rutile TiO2 (space group P42/mnm), Os_Ti defect, charge +2, spin 1, about C2h symmetry, nucleus: Ti with 6 O at 1.90 to 2.10 Å, 3.65 Å from the atom with the most spin, mean of 2 alike | HSE (remark: hardly checked against measurements for such a metal) | smallest-magnitude principal value of the ⁴⁷Ti hyperfine tensor: -1.30 MHz | intermediate-magnitude principal value of the ⁴⁷Ti hyperfine tensor: -1.31 MHz | ⁴⁷Ti hyperfine matrix eigenvalue with the largest absolute value: -2.16 MHz | core-polarization contribution to the ⁴⁷Ti isotropic hyperfine coupling: 0.23 MHz